First-principles data

At the optB86b-vdW level, FeRh<sub>2</sub>In<sub>3</sub> in #123 (remark: not the ground state) shows a net magnetic moment μ of 0.35 μB per atom. According to DFT (PBEsol), MnIr<sub>5</sub> in #65 has a net magnetic moment μ of 0.30 μB per atom. At the N12 level, VSn<sub>3</sub>S<sub>2</sub>Se<sub>6</sub> in #156 shows a net magnetic moment μ of 0.09 μB per atom. According to LDA+SOC, Sc<sub>3</sub>CrN in #221 (remark: not the ground state) has a net magnetic moment μ of 0.71 μB per atom. According to DFT-LDA, MnFeS<sub>2</sub> in #115 (-1.5% (001) biaxial strain, out-of-plane dimension fixed) (remark: not the ground state) has a net magnetic moment μ of 0.07 μB per atom. According to r2SCAN meta-GGA, CoPt<sub>6</sub>Sn in #123 (+2% (001) biaxial strain, out-of-plane dimension fixed) has a net magnetic moment μ of 0.48 μB per atom. At the AM05 level, VHg in #221 (remark: not the ground state) shows a net magnetic moment μ of 0.49 μB per atom. At the DFT-LDA level, Ni<sub>9</sub>ZnSb<sub>2</sub> in #123 shows a net magnetic moment μ of 0.00 μB per atom.